Simulation summary

crystal, symmetry, theory, calculated smallest direct gap [eV], expt.
BaSnS₂, "P2₁/c, monoclinic", DFT (LDA), 1.737, band gap = 2.4 eV (monoclinic)